Computed values

Fr2Ni3Te4 (Fmmm) by r2SCAN+rVV10 -> atomic volume 32 Å³/atom